| Crystal | Symmetry | System | Functional | Remark | Result |
|---|---|---|---|---|---|
| one excess Zn atom in hydrogenated a-SiN at 20 at.% H | - | charge 0, mean over cells' lowest sites | HSE06 on r²SCAN geometries | not checked against measurements; the glass is a bond-switching model; the guest binds to a flaw of the glass in some cells | solution energy relative to a free zinc atom -0.19 eV |
| Al2Cu | I4/mcm, tetragonal | germanium-for-copper substitution | PBEsol on r²SCAN geometries | not checked against measurements | Ge impurity formation energy, referenced to bulk Ge and bulk Cu 1.01 eV |
| Si2Ta | P6_222, hexagonal | ruthenium-for-silicon substitution, rich limits set by the pure elements or spontaneous vacancies, ignoring other compounds | PBEsol on r²SCAN geometries | not checked against measurements | Ru impurity formation energy in the Ta-rich limit, referenced to bulk Ru 0.77 eV; Ru impurity formation energy in the Si-rich limit, referenced to bulk Ru 1.64 eV |
| Na interstitial in hydrogenated amorphous silicon (a-Si:H, 10 at.% H) | - | charge +1, Fermi level at mid-gap, mean over cells' lowest sites | PBEsol on r²SCAN geometries | not checked against measurements; a learned potential made the glass; the glass settled further in some cells | solution energy referenced to bulk Na -0.87 eV; solution energy relative to a free sodium atom -2.02 eV |
| amorphous WN with one added In atom | - | relaxed from the largest voids, mean over sites | RPBE on r²SCAN geometries | not checked against measurements; a learned potential made the glass; the glass settled further at some sites | solution energy referenced to bulk In 2.18 eV |
| added lithium atom in amorphous SiOₓ at x = 1.5 | - | charge +1, Fermi level at mid-gap, mean over cells' lowest sites | PBEsol on r²SCAN geometries | not checked against measurements; the glass is a bond-switching model | solution energy referenced to bulk Li -0.98 eV; solution energy relative to a free lithium atom -2.66 eV |
| an extra Li atom in amorphous SiOCN with 11% H | - | charge 0, mean over cells' lowest sites | r²SCAN+rVV10 on r²SCAN geometries | not checked against measurements; the glass is a bond-switching model; charge or spin leaves the guest in some cells | solution energy referenced to bulk Li -0.13 eV; solution energy relative to a free lithium atom -1.75 eV |
| CW2 | P-31m, trigonal | copper-for-carbon substitution, the lowest of the inequivalent sites, rich limits set by the pure elements or spontaneous vacancies, ignoring other compounds | PBEsol on r²SCAN geometries | not checked against measurements | Cu impurity formation energy in the W-rich limit, referenced to bulk Cu 3.41 eV; Cu impurity formation energy in the C-rich limit, referenced to bulk Cu 3.62 eV |
| amorphous La2O3 with one added Mo atom | - | charge +4, Fermi level at mid-gap, mean over cells' lowest sites | PBEsol on r²SCAN geometries | not checked against measurements; a learned potential made the glass; the glass settled further in some cells; this method may prefer other sites | solution energy referenced to bulk Mo 0.57 eV; solution energy relative to a free molybdenum atom -6.55 eV |
| interstitial Mo atom in OSG (SiCOH) with two methyl groups per three Si atoms | - | charge +2, Fermi level at mid-gap, mean over cells' lowest sites | HSE06 on r²SCAN geometries | not checked against measurements; the glass is a bond-switching model | solution energy relative to a free molybdenum atom -0.27 eV |
| Mo | Im-3m | Fe on Mo's site | PBEsol on r²SCAN geometries | not checked against measurements | solution energy of Fe relative to bulk Fe 0.64 eV |
| Rh | Fm-3m | interstitial O, most stable site, O next to 4 Rh, O taken from O2 gas | r²SCAN+rVV10 on rescaled r²SCAN geometries | the same calculation in r2SCAN missed its lab check on heats of solution | heat of solution without zero-point correction 1.04 eV; ZPE-corrected solution energy (ZPE from r2SCAN) 1.10 eV |
| ZrN | Fm-3m | Mn on N's site | PBEsol on r²SCAN geometries | not checked against measurements | heat of solution of manganese (references: bulk Mn, N2) 7.43 eV |
| organosilicate glass (SiCOH) with CH3/Si = 1/3 (Si30C10O55H30 model) | - | one Kr atom, at one cell's lowest site, centred 3.22 Å from the nearest atom of the undisturbed glass, closest contact Kr to H 3.28 Å | r²SCAN+rVV10 | not checked against measurements; the glass is a bond-switching model | solution energy (relative to the free gas, negative if bound) -0.31 eV; ZPE correction to the solution energy 0.00 eV |
| amorphous SiOₓ with x = 1.75 (modelled as Si40O70) | - | one Ar atom, at one cell's lowest site, centred 3.44 Å from the nearest atom of the undisturbed glass, closest contact Ar to O 3.44 Å | PBE0-D3(BJ) on r²SCAN+rVV10 geometries | not checked against measurements; the glass is a bond-switching model | solution energy (relative to the free gas, negative if bound) -0.26 eV |
| HfSiO4 in the amorphous state | - | one H2O molecule, at one cell's lowest site, centred 2.46 Å from the nearest atom of the undisturbed glass, closest contact H to O 1.72 Å | rev-vdW-DF2 on r²SCAN+rVV10 geometries | not checked against measurements; a learned potential made the glass; for the intact gas, which may also react with the glass | solution energy (relative to the free gas, negative if bound) -1.55 eV |
| porous OSG (SiCOH) network of composition Si27C18O45H54 with three Si atoms for every two methyl groups | - | one H2O molecule, at one cell's lowest site, centred 2.69 Å from the nearest atom of the undisturbed glass, closest contact H to O 1.99 Å | rev-vdW-DF2 on r²SCAN+rVV10 geometries | not checked against measurements; the glass is a bond-switching model | solution energy (relative to the free gas, negative if bound) -0.39 eV |
| AlNi3 | Pm-3m, cubic | V_Al–O complex, O next to 4 Ni and 1 Al, including the vacancy's formation, O taken from O2 gas, removed Al referred to the pure element | r²SCAN+rVV10 on rescaled r²SCAN geometries | not checked against measurements; run without spin, though r2SCAN would give the crystal moments | heat of solution without zero-point correction 2.32 eV; ZPE-corrected solution energy (ZPE from r2SCAN) 2.35 eV |
| an extra Zn atom in hydrogenated amorphous silicon carbide (SiC:H) with 42% H | - | charge 0, mean over cells' lowest sites | PBEsol on r²SCAN geometries | not checked against measurements; the glass is a bond-switching model | solution energy referenced to bulk Zn 1.34 eV; solution energy relative to a free zinc atom -0.24 eV |
| CTi | Fm-3m, cubic | copper-for-titanium substitution | RPBE on r²SCAN geometries | not checked against measurements | Cu impurity formation energy, referenced to bulk Cu and bulk Ti 6.19 eV |
| Ir | Fm-3m, cubic | interstitial sulfur, most stable site, S next to 6 Ir, S taken from S2 gas | DFT-r2SCAN | not checked against measurements; the small cell strains the interstitial, raising its energy | heat of solution without zero-point correction 4.44 eV; E_sol (with ZPE) 4.51 eV |
| Al3Sc | Pm-3m, cubic | manganese-for-scandium substitution | RPBE on r²SCAN geometries | not checked against measurements | Mn impurity formation energy, referenced to bulk Mn and bulk Sc 1.71 eV |
| an extra Al atom in densified amorphous SiO2 | - | charge +3, Fermi level at mid-gap, mean over cells' lowest sites | HSE06 on r²SCAN geometries | not checked against measurements; the glass is a bond-switching model | solution energy relative to a free aluminum atom -0.96 eV |
| Si3N4 in the amorphous state | - | one Kr atom, at one cell's lowest site, centred 2.64 Å from the nearest atom of the undisturbed glass, closest contact Kr to N 2.82 Å | rev-vdW-DF2 on r²SCAN+rVV10 geometries | not checked against measurements; a learned potential made the glass | solution energy (relative to the free gas, negative if bound) 1.66 eV |
| a-Si:H with 10 at.% H (H12Si108 model) | - | one HF molecule, at one cell's lowest site, centred 2.43 Å from the nearest atom of the undisturbed glass, closest contact H to H 1.60 Å | r²SCAN+rVV10 | not checked against measurements; a learned potential made the glass; for the intact gas, which may also react with the glass | solution energy (relative to the free gas, negative if bound) -0.41 eV; ZPE correction to the solution energy 0.04 eV |
| amorphous Al2O3 with one added Rb atom | - | charge +1, Fermi level at mid-gap, mean over cells' lowest sites | r²SCAN+rVV10 on r²SCAN geometries | not checked against measurements; a learned potential made the glass | solution energy referenced to bulk Rb -1.00 eV; solution energy relative to a free rubidium atom -1.83 eV |
| amorphous AlN with one added Ga atom | - | charge +2, Fermi level at mid-gap, mean over cells' lowest sites | DD-PBE0 on r²SCAN geometries | not checked against measurements; a learned potential made the glass; charge or spin leaves the guest in some cells | solution energy relative to a free gallium atom -0.70 eV |
| CMo2 | Pbcn, orthorhombic | aluminum-for-molybdenum substitution, rich limits set by the pure elements or spontaneous vacancies, ignoring other compounds | RPBE on r²SCAN geometries | not checked against measurements | Al impurity formation energy in the Mo-rich limit, referenced to bulk Al 0.47 eV; Al impurity formation energy in the C-rich limit, referenced to bulk Al 0.19 eV |
| Ni | Fm-3m | C trapped at a vacancy, ferromagnetic, C next to 6 Ni, including the vacancy's formation, C taken from CH4 with release of H2 | PBEsol on rescaled RPBE geometries | not checked against measurements | heat of solution without zero-point correction 3.35 eV; solution energy including RPBE zero-point energy 2.82 eV |
| AlRu | Pm-3m, cubic | manganese-for-aluminum substitution | DFT-r2SCAN | not checked against measurements | Mn impurity formation energy, referenced to bulk Mn and bulk Al 0.86 eV |
| Si2Ti | Fddd, orthorhombic | interstitial helium, most stable site, He taken from He gas | r²SCAN+rVV10 on rescaled r²SCAN geometries | not checked against measurements | heat of solution without zero-point correction 3.97 eV; ZPE-corrected solution energy (ZPE from r2SCAN) 4.08 eV |
| amorphous SiO2 of low density | - | one NH3 molecule, at one cell's lowest site, centred 2.39 Å from the nearest atom of the undisturbed glass, closest contact N to Si 1.98 Å | r²SCAN on r²SCAN+rVV10 geometries | not checked against measurements; the glass is a bond-switching model | solution energy (relative to the free gas, negative if bound) -0.65 eV |